| formula | case | functional | remark | out-of-plane IR intensity per cell [km/mol] |
|---|---|---|---|---|
| α-cristobalite SiO2(101) with a single-silanol density of 4.9 nm⁻² | band of the antisymmetric deformation of CH3 bonded to In (4 modes per cell) at the reacting site after the step O-SiMe3* + InMe3 → O-InMe2* + SiMe4 (earlier: SiMe3(NMe2) binds at O-H and loses NMe2 as HNMe2), cell area 1.6 nm² | GGA-PBEsol | not checked against measurements; another conformer than in r2SCAN+rVV10; the product may have lower forms | 2.0 |